First-principles data

When Sc₅AsSe₅ (101) (C2/m) is calculated with r2SCAN+rVV10, the work function is 3.65 eV.

We ran Boltzmann equation in the hybrid HSE06 on BaHfB₂O₆ (R3̄c) and found that its share of the lattice thermal conductivity that is tunnelling between modes at 300 K by the Boltzmann equation in HSE06 is 13.20 % and its mean width of the phonons, as a share of their frequency, at 300 K by the Boltzmann equation in HSE06 is 3.24 %.

When CsPO₂S (P1̄) is calculated with BSE on r2SCAN, the linear dichroism of the S K edge is 0.75 Mb and the depth of the S K edge's first peak under the conduction band by the Bethe-Salpeter equation is 3.0 eV.

We ran r2SCAN+rVV10 on InCu₂S₃ (010) (Cc) and found that its surface energy is 0.69 J/m2.